Simulation summary

HSE06 run on hafnium oxide (HfO2) (Pca2_1), complex formed by a Ta-on-Hf substitution and an Y-on-Hf substitution, charge +1, spin 1/2, about C1 symmetry, nucleus: Hf with 7 O at 2.05 to 2.21 Å, 2.15 Å from the atom with the most spin (remark: the electron may be partly the host's own; the isotropic part lacks core polarization) finished: ¹⁷⁷Hf Fermi contact hyperfine interaction = -20.8 MHz, dipolar ¹⁷⁷Hf hyperfine coupling constant T (A∥ = a_iso + 2T) = 0.70 MHz